DFT results

When an unsupported w-GaN(10-10) film (P6_3mc, 6 cation layers) (2×1 slab, coverage of 3 H2O per 33 Å² on each face) is calculated with r²SCAN on r²SCAN+rVV10 geometries (remark: not checked against measurements), the 0 K formation energy E_form relative to wurtzite bulk (P63mc) and H2O(g) is -160.4 meV per cation.
We ran PBEsol on r²SCAN+rVV10 geometries on a free-standing (10-10) film of 6 cation layers cut from wurtzite (P63mc) AlN (2×1 cell, with 3 H2O taken up on each face per 31 Å² cell) (remark: not checked against measurements) and found that its 0 K formation energy E_form relative to wurtzite bulk (P63mc) and H2O(g) is -251.1 meV per cation.